Formula, Case, Method, Remark, EA [eV]
SnGeSe₄, sheet, DFT-HSE06, doubtful: this k-mesh is coarse for a metal, 5.44
PbFBr, "sheet, on the lattice of PbFI", DFT-r2SCAN, -, 4.05
SnGeS₃, "sheet, +3% biaxial strain in its plane", DFT (LDA), -, 4.03
ScSb₃Se₄Te₂, sheet, DFT (LDA), doubtful, 5.00
Sn₂S₃Se, sheet, r²SCAN-L, -, 5.09
Ge₂SeTe, "sheet, +0.75% biaxial strain in its plane", vdW-DF-cx, doubtful, 3.64
AsSbSeTe₂, sheet, vdW-DF2, doubtful, 5.48
As2Sb2STe5, sheet, rev-vdW-DF2, -, 4.38
W₃MoS₇Se, sheet, DFT-r2SCAN, doubtful, 3.98
indium monoselenide, "sheet, +0.8% uniaxial strain along a shortest lattice vector", DFT-PBEsol, -, 4.39
HfSSe, "sheet, on the lattice of TaSSe", r²SCAN+rVV10, -, 5.62
antimony trisulfide, "sheet, -1.6% uniaxial strain along a shortest lattice vector", DFT-PBEsol, -, 4.11
Hf₂S₃Se, sheet, DFT-PBEsol, -, 5.19
NpSeO₅, sheet, DFT-PBEsol, -, 5.56
WMoS₃Se, "sheet, +2% uniaxial strain in its plane, at right angles to a shortest lattice vector", HISS, doubtful, 4.39
InSbGeTe₄, sheet, HSE06@PBE, doubtful, 4.23
tungsten disulfide, "sheet, -0.5% biaxial strain in its plane", DFT-HSE06, -, 3.91
tin disulfide, sheet, HSE06@PBE, -, 4.93
cadmium bromide, "sheet, +2% uniaxial strain in its plane, at right angles to a shortest lattice vector", DFT-HSE06, -, 3.76
arsenic triselenide, "sheet, +2.4% biaxial strain in its plane", DFT-r2SCAN, -, 4.77
PbFI, "sheet, -1% uniaxial strain in its plane, at right angles to a shortest lattice vector", N12-SX, -, 3.72
cesium oxide, sheet, r²SCAN+rVV10, -, 0.92
CoCrS2Br2, "sheet, +2% uniaxial strain along a shortest lattice vector", DFT-r2SCAN, -, 5.55
Sn₂GeSe₆, sheet, PBEsol+D3(BJ), -, 5.39